First-principles data

* tetragonal In₂LiNaTe₄ [I422]: GGA-PBEsol (remark: doubtful: the cell and its end members may not have kept one structure) ΔE_mix vs. I4/mcm NaInTe₂ and I4/mcm LiInTe₂ 2.507 meV/atom